DFT results

According to r2SCAN+U shifted to the HSE06 gap, NiP2O7 (space group P-1) has a long-wavelength limit of the optical refractive index n_∞ of 2.32, a high-frequency dielectric constant of 5.37, an index of refraction at 589 nm of 2.94, a long-wavelength Δn of 0.390, a birefringence value (Δn) at λ = 589 nm of 1.067 and a direct absorption onset at α = 1 μm⁻¹ of 2.14 eV.